Computed values

Crystal, Symmetry, Functional, Density [g/cm3], Energy above the lowest-energy combination of other phases [meV/atom], E_coh per atom [eV per atom]
tetragonal Sr₁₆Y₇AlTa₈O₄₈, "I4/m, tetragonal", DFT (r2SCAN), 6.39, 30, 6.67